{"formula": "amorphous SiO2 with 4.1 OH per nm²", "case": "etch step (*O)3Si(OH) + HF(g) + HF(g) → (*O)3SiF + HF(g) + H2O(g) (HF replacing OH, with a second HF as the proton's relay), at a site where one Si atom starts bonded to O at 1.60, O at 1.63, O at 1.64, O at 1.64 Å, 1.45 nm² cell", "xc": "HSE06-D3(BJ)//r2SCAN+rVV10", "remark": "not checked against measurements; one patch of a glass that a learned potential made; one site of one small amorphous model; the surface is metastable, as it has a lower form", "pre-reaction coadsorption energy of both molecules, negative when bound [eV]": -1.20, "reaction energy from the separated reactants to the separated products [eV]": -0.23, "final-state energy before desorption, relative to the separated reactants [eV]": -1.52, "total desorption energy of both volatile products [eV]": 1.29}
{"formula": "Si(100)-(2×1), with one H on each dimer atom", "case": "etch step (*Si)2(*SiH)GeF + HF(g) + H2O(g) → (*Si)2GeF2 + *SiH2 + H2O(g) (HF breaking the Ge-Si dimer bond, with H2O as the proton's relay; Ge in place of the reacting Si atom), 1.18 nm² cell", "xc": "rev-vdW-DF2//r2SCAN+rVV10", "remark": "not checked against measurements", "pre-reaction coadsorption energy of both molecules, negative when bound [eV]": -0.89, "reaction energy from the separated reactants to the separated products [eV]": -0.61, "final-state energy before desorption, relative to the separated reactants [eV]": -0.90, "E_des of the gaseous product [eV]": 0.28}
{"formula": "amorphous Si3N4 with surface concentrations [F] = 4.3 nm⁻² and [NH] = 4.3 nm⁻²", "case": "etch step (*N)2SiF2 + HF(g) + NH3(g) → (*N)SiF3 + *NH + NH3(g) (HF breaking the Si-N back bond, with NH3 as the proton's relay; once the site has reacted with 1 HF), 1.16 nm² slab cell, reaction at the Si with starting bonds of 1.58 and 1.58 Å to F and 1.72 and 1.74 Å to N, of which the 1.72 Å one is cleaved", "xc": "rev-vdW-DF2//r2SCAN+rVV10", "remark": "not checked against measurements; a lower adsorbed state, with the proton already passed, may exist; one patch of a glass that a learned potential made; one site of one small amorphous model; the surface is metastable, as it has a lower form", "ΔE_ads of the co-adsorbed reactant pair (negative if favorable) [eV]": -1.27}